DFT results

When a surface Ti atom (bonded to 5 O, and to S of the adsorbate; 0.7 Å below the adsorbate-free surface's top heavy atom) beside intact adsorbed H2S on clean anatase-TiO2(101) slab (coverage = 0.86/nm2) is calculated with r²SCAN+rVV10, the shortest Ti-O bond distance is 1.83 Å, the longest Ti–O bond length is 2.05 Å and the Ti–S(ads) bond length is 2.79 Å.